Computed values

According to optB86b-vdW, PuGe3 in #221 (remark: not the ground state) has a density of states N(E) averaged over approximately E_F ± 0.4 eV of 1.543 states/eV per atom, a spin polarization near the Fermi level of 61.44 % and a maximum site-projected spin moment of 4.836 Bohr magnetons.

At the r2SCAN meta-GGA level, a neutral Pd-on-In antisite (site 2 of 2) in Pt12PdIn3 in P4/mmm (32-atom cell) shows a density of states N(E) averaged over approximately E_F ± 0.4 eV of 0.882 states/eV per atom.

At the GGA-PBEsol level, Bi3Nb4Zr4Sb in #38 shows a density of states N(E) averaged over approximately E_F ± 0.4 eV of 0.567 states/eV per atom and a maximum zone-centre phonon frequency ω_max of the modelled cell of 240.6 cm-1.

At the HISS level, a neutral Si-on-Rh antisite in LaRhSiN in P4/nmm (32-atom cell) shows a density of states N(E) averaged over approximately E_F ± 0.4 eV of 0.238 states/eV per atom.

According to AM05, a Cr dopant on an Al site in B2 AlRu (site fraction 1/16) has a density of states N(E) averaged over approximately E_F ± 0.4 eV of 0.795 states/eV per atom.

At the r²SCAN+rVV10 level, Y substituting for Ti in TiRh3 in Pm-3m (25% Y) shows a density of states N(E) averaged over approximately E_F ± 0.4 eV of 0.853 states/eV per atom.

At the WC level, BiSn2Au3 in #11 shows a density of states N(E) averaged over approximately E_F ± 0.4 eV of 0.410 states/eV per atom.

At the rev-vdW-DF2 level, Ni5AsTe2 in Fmmm shows a density of states N(E) averaged over approximately E_F ± 0.4 eV of 0.768 states/eV per atom.